DFT results

When Fe₈InGaAl₆ (space group Fmmm) is calculated with PBEsol, the mean distance from In to its 8 nearest neighbours is 2.531 Å.
When Sc₂Pd₈Zn₂In₃Ga (space group Immm) is calculated with r2SCAN, the mean distance from In to its 8 nearest neighbours is 2.786 Å.